TaBr5* dissociation to TaBr4* + Br* over Si-precovered, Si-terminated TaSi2(10-12) (11.8 adatoms/nm²), cell cross-section 1.53 nm^2; rev-vdW-DF2; r(Ta···Br) of the scissile bond in the transition structure 4.03 angstrom; imaginary frequency of the transition state (magnitude, rigid slab) 15 1/cm; net atomic Bader charges summed over the adsorbate in the transition state -0.51 e; ZPVE correction to the forward barrier height 0.00 eV